Calculated properties

SnV2O6 in P-31m; DFT-r2SCAN; plasmonic quality −ε1/ε2 at 633 nm: 0.00; reflectance at 633 nm: 13 %; mean ε2 of the transitions between bands from 800 to 2500 nm: 11.1; mean absorption of a small sphere in water from 700 to 1350 nm: 12.4 μm² per μm³; mean absorption of a small sphere in water from 400 to 700 nm: 3.0 μm² per μm³